{"formula": "zinc metasilicate", "sg": "Cmme", "case": "temperature: 1200", "xc": "PET-MAD corrected by r2SCAN, by classical dynamics at 300 K", "linear thermal expansion at 300 K in dynamics under a potential corrected by DFT [10⁻⁶/K]": -5.3}
{"formula": "Cu₄Rb₄S₅", "sg": "Cmmm", "xc": "DFT (r2SCAN)", "energy of formation [eV per atom]": -0.80}
{"formula": "U4B3C5", "sg": "Pmm2", "xc": "DFT (r2SCAN)", "remark": "the magnetic order is undecided", "net moment [μB per atom]": 0.24}
{"formula": "bismuth oxide fluoride", "sg": "I4/m", "xc": "hybrid DFT (HSE06)", "energy of formation [eV per atom]": -1.64}
{"formula": "Ga₂OsAs₆", "sg": "P-1", "xc": "DFT (r2SCAN)", "density [g/cm³]": 7.11, "cohesive energy [eV/atom]": 3.59}
{"formula": "Ga₂CuKGe₂", "sg": "R-3m", "xc": "HSE06+D3", "density [g/cm³]": 5.01}
{"formula": "HgWO4", "sg": "C2/c", "xc": "r2SCAN+rVV10", "net moment [μB per atom]": 0.00}
{"formula": "LiVSi2O6", "sg": "C2/c", "xc": "r2SCANh", "net moment [μB per atom]": 0.00}
{"formula": "SrGe2", "sg": "P-3m1", "xc": "DFT (r2SCAN)", "calculated band gap [eV]": 0.00}
{"formula": "YBaAgTe₃", "sg": "Cmcm", "xc": "r2SCAN+rVV10", "density [g/cm³]": 6.19, "energy above competing phases [meV/atom]": -32, "cohesive energy [eV/atom]": 4.37}
{"formula": "Pa₃RbO₈", "sg": "Amm2", "case": "NM calculation", "xc": "DFT (r2SCAN)", "volume [Å³ per atom]": 17.9}
{"formula": "Rb2NiP2", "sg": "Immm", "xc": "DFT (r2SCAN)", "remark": "the magnetic order is undecided", "net moment [μB per atom]": 0.20}